Computed values

1. Au2ZnSiS4 (Pmn21), -3.6% biaxial strain in the (001) plane: PET-OMAD-S+D3(BJ) (machine-learned potential) (remark: doubtful: it relaxed to a cell whose proportions differ from the given one's by over 8%) total energy per atom referenced to zero strain 14.56 meV per atom, average in-plane stress (σxx + σyy)/2 (tensile > 0) -3.087 GPa
2. Cd₄MgZnSe₅Te (Cm), -2% (001) biaxial strain: DFT (PBEsol) total energy per atom referenced to zero strain 4.548 meV per atom, average in-plane stress (σxx + σyy)/2 (tensile > 0) -1.330 GPa
3. Al₂B₃N₅ (R3m), -2.25% biaxial strain parallel to (0001), zero out-of-plane strain: DFT-LDA total energy per atom referenced to zero strain 18.24 meV per atom, average in-plane stress (σxx + σyy)/2 (tensile > 0) -17.73 GPa
4. Mg₂CdHgS₂Se₂ (Pmm2), +3% (010) biaxial strain: r²SCAN+D3(BJ) total energy per atom referenced to zero strain 12.18 meV per atom, average in-plane stress (σxx + σyy)/2 (tensile > 0) 2.578 GPa